Simulation summary

GeSi5N8 (Pm, No. 6), neutral vacant Si site (Va(Si)) (site 5 of 5), 28-atom cell; DFT (r2SCAN); net spin moment of the cell: 4 μB; largest spin moment on one atom: 0.742 μB
(111) Cu3Au-type Pt3Mn surface, 6.8 Å film; WC; density of states within about 0.2 eV of the Fermi level: 1.106 states/eV per atom; spin polarisation near the Fermi level: -3.18 %; largest spin moment on one atom: 4.056 μB
(111) Cu3Au-type ZrIr3 surface, 6.9 Å film; DFT-PBE; work function: 4.82 eV
(010) TiIrSi2 surface (P21/m, No. 11), 4.0 Å film; DFT-PBEsol; surface energy: 1.67 J/m²
delafossite LaCuO2 (R-3m), (11-20) surface, 9.6 Å film; DFT-PBE; electron affinity: 1.53 eV
LaCu2Sn2 (P4/nmm), (100) surface, 4.5 Å film; DFT-PBE; work function: 4.02 eV
YSc5N6 (P2/m, No. 10); DFT-PBEsol; mean distance from Sc to its 6 nearest neighbours: 2.256 Å
ZnHfO3 (R3c, No. 161); DFT (r2SCAN); hole mass (harmonic mean over directions): 2.896 m_e
Na3Y2InS6 (C2/m, No. 12); DFT-PBEsol; energy of formation: -1.54 eV per atom
Hf4Se7Te (Pm, No. 6); PBE+D3(BJ); computed gap between filled and empty levels: 0.000 eV
(11-20) CoNiSi4 surface (R-3m, No. 166), 5.7 Å film; DFT-PBEsol; work function: 4.94 eV
CaF2-type NiSi2, neutral Si-on-Ni antisite (Si(Ni)), 24-atom cell; DFT-PBE; mean outward shift of the defect site's first shell of neighbours: 0.076 Å; largest shift of a host atom: 0.076 Å